Task: estimate the r²SCAN result for a dilute Ba impurity in Heusler Co2FeGe (remark: it replaces Fe).
Answer: heat of solution at saturation 6.60 eV and change of volume 20.0 Å³ per solute atom

Task: estimate the r2SCAN+U result for monoclinic vanadium sesquioxide(100) (terminated by O over V, from the bulk band edges).
Answer: electron affinity 3.5 eV

Q: What does r²SCAN give for Y2HfIr3(110) (P4/mmm) (terminated by Y2HfIr3 over Y2HfIr3)?
A: The outer atoms move out from slab middle (Ir) is -0.18 Å, the outer atoms move out from slab middle (Y) is 0.27 Å and the outer atoms move out from slab middle (Hf) is -0.06 Å.

Task: estimate the r²SCAN result for the (10-1) surface of MgVN2 (P2/c) (ending in MgVN2 over MgVN2).
Answer: moment within spheres of topmost atoms (V) 0.15 μB

Q: What does r²SCAN give for N on O's site next to Nb on Sn's site in rutile SnO2 (P42/mnm) (remark: N_O–Nb_Sn(+6) may not be converged; the host may rearrange around N_O–Nb_Sn(+6))?
A: The transition level above valence band (+6/+1) is -0.32 eV.

Task: estimate the r2SCAN+U result for TiTaO4(110) (I4_1md) (terminated by 2 O over TiTa).
Answer: moment within spheres of topmost atoms (Ti) 0.66 μB

Q: What does r²SCAN give for calcium pyrovanadate(001) (P-1) (terminated by O over O and CaO, from the bulk band edges)?
A: The electron affinity is 3.9 eV.

Q: What does r2SCAN+rVV10 with HSE06 band edges give for a vacancy on the oxygen sublattice in Rb5LiO2Te (P4/mmm) (remark: further charges may be stable)?
A: The emission width at 300 K (hole capture at charge 0) is 0.32 eV.

Task: estimate the DD-RSH-CAM result for a hydrogen interstitial defect in minrecordite (CaZn(CO3)2).
Answer: transition level above valence band (+1/-1) 5.10 eV and transition level below conduction band (+1/-1) 3.86 eV

Task: estimate the r2SCAN with HSE06 band edges result for a fluorine-on-selenium substitution in chalcopyrite copper gallium diselenide (I-42d) (defect formation energy minimized over growth conditions).
Answer: formation energy with Fermi level at valence band top (charge +1) 0.95 eV, formation energy with Fermi level at valence band top (charge 0) 2.18 eV, formation energy with Fermi level at valence band top (charge -1) 3.07 eV, formation energy with Fermi level at valence band top (charge -2) 4.97 eV and formation energy with Fermi level at valence band top (charge -3) 6.71 eV

Task: estimate the r2SCAN+rVV10 result for a neutral vacancy on the tungsten sublattice in WMoS4 (Amm2) (at the W-rich extreme).
Answer: formation energy 7.1 eV

Q: What does RPA+ on r2SCAN's orbitals give for vacancy-mediated arsenic diffusion on the silicon sublattice in diamond-cubic silicon (net charge 0, unpaired electrons: 1) (remark: The program warned of lost_moment; this method missed its lab check)?
A: The migration barrier (in all three dimensions) is 1.06 eV.

Task: estimate the r²SCAN result for a randomly mixed alloy of Ba3VNbO8 (R-3m).
Answer: formation energy -3.1 eV/atom

Q: What does r2SCAN+U give for cuprous chromite(11-20) (P6_3/mmc) (terminated by CuCrO2 over CuCrO2)?
A: The surface energy is 1.6 J/m2.

Task: estimate the r2SCAN+rVV10 with HSE06 band edges result for a gallium-on-magnesium antisite defect in AgMg2GaTe4 (I-42m) (defect formation energy minimized over growth conditions).
Answer: formation energy with Fermi level at valence band top (charge +1) -0.72 eV and formation energy with Fermi level at valence band top (charge -1) 2.67 eV

Q: What does r²SCAN give for ZrPdSb(210) (Pnma) (terminated by Sb over Zr)?
A: The surface energy is 1.0 J/m2.

Task: estimate the HSE result for a complex of a fluorine interstitial defect and a fluorine interstitial defect in quartz (silica) (P3_221) (remark: F_i can rearrange into a lower defect).
Answer: binding energy (positive if they attract) (Fermi level at mid-gap) -0.39 eV and binding energy (positive if they attract) (Fermi level at the conduction band's bottom) -0.39 eV

Q: What does r2SCAN+rVV10 on a learned potential's paths give for silver diffusion via vacancies in silver aluminum telluride (I-42d) (ion charge: 1, path: the easiest)?
A: The migration barrier is 0.50 eV.

Q: What does r2SCAN+U give for the (111) surface of K2NaMnO4 (Fddd) (ending in O over K and MnO)?
A: The surface energy is 0.6 J/m2.

Q: What does r²SCAN give for Ta2S(001) (Pbcm) (terminated by S over Ta and, on the other side, terminated by Ta over S)?
A: The mean surface energy is 0.74 J/m² and the mean tensile surface stress averaged over directions is 1.5 N/m.

Task: estimate the HSE result for C on O's site in Pb(OH)Cl (C2/m) (remark: further charges may be stable).
Answer: transition level above valence band (+1/0) 2.17 eV, transition level below conduction band (+1/0) 1.61 eV, transition level above valence band (0/-2) 2.49 eV and transition level below conduction band (0/-2) 1.29 eV

Task: estimate the HSE result for Ga on Zr's site next to interstitial F in monoclinic ZrO2 (P21/c) (remark: Ga_Zr–F_i(+1) can rearrange into a lower defect; a lower state of Ga_Zr–F_i(+1) may be missing; F_i(+1) can rearrange into a lower defect; F_i can rearrange into a lower defect).
Answer: binding energy (positive if they attract) (Ga_Zr(0) + F_i(+1) → Ga_Zr–F_i(+1)) 2.29 eV

Task: estimate the r²SCAN result for CsCl-type VFe(110) (terminated by VFe over VFe).
Answer: moment within spheres of topmost atoms (V) 2.02 μB and moment within spheres of topmost atoms (Fe) 2.66 μB

Q: What does r²SCAN give for YSc2InO(101) (P4/mmm) (terminated by ScInO over YSc)?
A: The work function is 3.4 eV.